We ran r2SCAN+rVV10 on NbCl5 adsorbed on the clean, buckled-dimer Ge(100)-p(2×2) surface (molecularly adsorbed at 0.78 per nm²) (remark: partly dissociated, with a bond stretched by over 18%) and found that its slab deformation energy is 0.42 eV, its deformation energy of the adsorbate is 1.52 eV, its interaction energy (E_int) of the distorted fragments, adsorbate and surface is -3.86 eV, its nonlocal correlation contribution to the adsorption energy (dispersion) is -0.46 eV, its ΔZPVE upon adsorption is 0.01 eV and its highest harmonic vibrational frequency of the adsorbate is 412 cm⁻¹.

We ran ωB97M-V//PBE0-D3(BJ) on the gas-phase reaction Si(NH2)2(NMe2)2 → Si(NH2)(NMe2)2 + NH2 (remark: not checked against measurements) and found that its bond strength as the dissociation enthalpy at T = 298 K is 475.7 kJ/mol, its ΔrG (298 K, 1 bar) is 417 kJ/mol, its ΔrG (500 K, 1 bar) is 378 kJ/mol and its ΔrG (700 K, 1 bar) is 340 kJ/mol.

We ran HSE on a Ge dangling bond (Ge_3≡Ge•) with added H near the SiO2/Ge(001) interface (at a depth of 0.7 Å in the Ge from interface 1) (remark: one site in one model; a lower structure may be missing; not checked against measurements) and found that its H binding energy at fixed charge state q = 0 (free-atom reference, positive = bound) is 3.10 eV, its binding energy relative to an isolated H atom with the Fermi level at the Ge valence band maximum (positive = bound) is 3.05 eV, its dissociation energy to release a free H atom with the Fermi level at midgap of Ge (positive if bound) is 2.72 eV and its dissociation energy to release a free H atom with the Fermi level at the CBM of Ge (positive if bound) is 2.39 eV.

We ran RPBE//rev-vdW-DF2 on the reaction cyclo[CH(SiI3)CHCHCHCH]* → cyclo[CH(SiI2)CHCHCHCH]* + I* on Si-terminated hexagonal MoSi2(10-11) and found that its reaction barrier measured from the adsorbed reactant is 0.66 eV and its ETS relative to the gas-phase reactant is 0.57 eV.

We ran harmonic transition-state theory on optB88-vdW//rev-vdW-DF2 on hydrogen loss from adsorbed CH3NH (CH3NH* → CH2NH* + H*) on the Si/Ti-terminated C54-TiSi2(131) slab with bulk axes a < b < c (remark: the same calculation in rev-vdW-DF2 missed its lab check on barriers; the barrier may be too low, as DFT didn't follow the whole path) and found that its 200 °C forward rate constant, log10(k/s⁻¹) is 2.9, its 300 °C forward rate constant, log10(k/s⁻¹) is 4.6, its 400 °C forward rate constant, log10(k/s⁻¹) is 5.7 and its base-10 logarithm of the per-site reverse rate constant in s⁻¹ at 300 °C and unit coverages is 6.1.

When the gas-phase ion-pair formation e⁻ + SnH2(AsH3) → SnH(AsH3)⁺ + H⁻ + e⁻ is calculated with PBE0-D3(BJ)//ωB97X-D3(BJ) (remark: not checked against measurements), the thermochemical onset at 0 K is 8.45 eV.

When ZrCl3 in P6_3/mcm, hexagonal is calculated with rev-vdW-DF2 (remark: not checked against measurements; has imaginary modes; open d shells are described poorly without a U), the harmonic formation enthalpy at 298 K relative to solid Zr and gaseous Cl2 at 1 bar is -1.913 eV per atom.

We ran r2SCAN on r2SCAN+rVV10 geometries on a Ru atom (in O3Ru; bonded to 3 O, and to Si of the surface) of reacted RuO4 (split into O2Ru (on Si) and 2 × O (on Si)) on Si(100)-(2×1) with one OH and one H coadsorbed on each dimer in a non-alternating arrangement along the row (surface coverage 0.85 nm⁻²) (remark: other products may be lower; less sure, as electrons probably drifted into a level that the hole pulls down) and found that its Bader charge of Ru with the core hole (hole charge included) is 0.21 e and its Bader electron gain ΔN of the adsorbate in response to core ionization (overestimates the transferred charge) is 0.82.

When single Re atom on free-standing monolayer 1H-TaS2 with a single Ta vacancy (adsorption site, 47-atom periodic sheet) is calculated with rev-vdW-DF2, the vacuum level on the atom's side minus Fermi level is 5.78 eV.

We ran ωB97X-D3(BJ) on gaseous Bi(SiH3)2⁺ (singlet, cation of: bis(silyl)bismuth) and found that its Hirshfeld charge of the bismuth atom is 0.61 e and its Hirshfeld charge on each silyl ligand is 0.20 e.

We ran rev-vdW-DF2 on IrF6 adsorbed on F-precovered Ir(111) with 5.8 F atoms per nm² (in-plane cell area 1.03 nm²) (remark: this method missed its lab check on clean surfaces) and found that its E_ads (negative if bound) is -2.22 eV and its change in E_ads with respect to the pristine surface (positive = less strongly bound) is 0.12 eV.

When AlH(CH3)F(a) → AlH(CH3)(a) + F(a) on RhAl(110)-Al/Rh is calculated with optB88-vdW//rev-vdW-DF2 (remark: this method puts whole depositions too far uphill; a bond is so stretched that an adsorbate may be little more than its pieces), the reaction energy E_rxn, non-interacting separate adsorbates is 0.81 eV.

We ran r2SCAN+rVV10 on anti-aligned bilayer HfSe2 under interlayer sliding (initial stacking AbC AcB, final stacking AbC BaC) (compressed along the stacking direction at 2 GPa, stacking written bottom first, anions in caps) (remark: not checked against measurements) and found that its 2D elastic stiffness constant C11 of the monolayer is 78.9 N/m and its 2D elastic stiffness constant C12 of the monolayer is 14.5 N/m.

When the reaction Al* + F* + H(Me2amd)(g) → Al(Me2amd)* + HF(g) (Me2amd = N,N'-dimethylacetamidinate) at a top Al atom (originally bonded to 5 F) on α-AlF3(01-12) at its fivefold-coordinated site (surface area of 1.92 nm² per cell) is calculated with r2SCAN+rVV10 (remark: not checked against measurements), the energy change on ligand uptake is -0.99 eV.

When a top Zn atom (originally bonded to 5 F) carrying 1 HCOO (the surface has 1 F fewer) on (110) facet of ZnF2 (surface area of 1.65 nm² per cell) is calculated with r2SCAN+rVV10, the QTAIM charge of the Zn atom is 1.51 e, the total Bader charge of the ligands is -0.69 e, the outward displacement of the Zn atom is 0.15 Å, the shortest Zn–surface bond length is 2.04 Å and the number of bonds anchoring the zinc atom to the surface that remain is 5.

We ran HSE on regular Al-O bond near the a-Al2O3/a-InGaZnO4 interface (0.3 Å into the amorphous InGaZnO4 from interface 1, total charge 0, reaction: among the atoms of Al-O + H2, a step that breaks In-O, Zn-O, Zn-O and H-H and forms Zn-O, Zn-H, Zn-O and O-H) (remark: one path at one site in one model; not checked against measurements) and found that its energy of the reaction-path starting point relative to the neutral site and H2 at infinite separation is 0.45 eV and its relative energy of the final state (zero: separated neutral site and H2 gas molecule) is 1.27 eV.

We ran RPBE on the Al vacancy on Ca-terminated C15 Al2Ca(111) (top atoms shifted to the lowest form found in the cut's own cell) (remark: not checked against measurements; this form of the face wouldn't be stable in equilibrium) and found that its effective formation energy with chemical potentials set by the stoichiometric bulk crystal at 300 °C is 1.24 eV.

We ran DFT-LDA on Al0.75Sc0.25N:Mg,O (rock salt, Mg cation fraction 4.17%, O anion fraction 4.17%) (zero external stress, random alloy modelled by one Al34Sc12Mg2N46O2 SQS) (remark: the same calculation in r2SCAN+rVV10 missed its lab check) and found that its ΔE vs. wurtzite (B4) is 44.1 meV per formula unit.

When polar orthorhombic ZrO2 (space group 29) with cation-site Cd at 3.12% and compensating O vacancies on 1.56% of the O sublattice (cell and ions relaxed to zero stress, single Zr31CdO63 SQS cell, single-domain state, 1 along the long axis, 3 along P measured from the fluorite phase) is calculated with DFT-LDA (remark: not checked against measurements), the stiffness matrix element C44 is 80 GPa, the stiffness matrix element C55 is 85 GPa and the stiffness matrix element C66 is 118 GPa.

When C14 Laves phase KAg2 (r2SCAN-relaxed structure) is calculated with r2SCAN + Boltzmann transport with a constant mean free path (remark: not checked against measurements), the transverse ordinary magnetoresistance Δρ/ρ0 (three-axis mean, B × mean free path = 100 T·nm) is 1.0 %, the transverse ordinary magnetoresistance Δρ/ρ0 (three-axis mean, B × mean free path = 1000 T·nm) is 34 %, the ordinary (orbital) longitudinal magnetoresistance averaged over three axes at a field–mean-free-path product of 100 T nm is 0.30 % and the ordinary (orbital) longitudinal magnetoresistance averaged over three axes at a field–mean-free-path product of 1000 T nm is 8.4 %.

When an O atom (bonded to 1 In, 1 Ga and 1 Zn; 3.73 Å from the defect) at an O vacancy holding two H (charge +2; as one H on metal and a hydroxyl; the missing O was bonded to 2 In, 1 Ga and 1 Zn; nearest metals Ga at 2.0 Å, In at 2.2 Å, Zn at 2.5 Å, In at 2.5 Å and Zn at 3.2 Å) in amorphous InGaZnO4 (a-InGaZnO4) is calculated with HSE06 on r2SCAN geometries (remark: such values missed their lab check; a learned potential made the glass), the ¹⁷O quadrupolar coupling constant C_Q is 4.65 MHz.

When the reaction CF3COOH → O2CCF3* + H* (with the H going to the surface's N) on clean TiN(100) surface (1.16 nm² surface unit cell, gas-phase pressure of 10 Pa) is calculated with transition-state theory on rev-vdW-DF2//r2SCAN+rVV10 (remark: this method missed its lab check on sticking probabilities; no saddle was found), the lg(rf / s⁻¹) per site, reverse reaction excluded, T = 250 °C is 4.3.

When dissociation of H from adsorbed AlH2(N(CH3)3), leaving AlH(N(CH3)3)* with H* also adsorbed, at W(110) is calculated with RPBE//rev-vdW-DF2, the reaction barrier measured from the adsorbed reactant is 0.11 eV.

When the reaction CHNH* → CH* + NH* on Co/Si-terminated CoSi2(110) is calculated with harmonic transition-state theory on rev-vdW-DF2 (remark: this method missed its lab check on barriers), the 200 °C forward rate constant, log10(k/s⁻¹) is 3.3, the 300 °C forward rate constant, log10(k/s⁻¹) is 5.0, the 400 °C forward rate constant, log10(k/s⁻¹) is 6.2 and the base-10 logarithm of the per-site reverse rate constant in s⁻¹ at 300 °C and unit coverages is -0.4.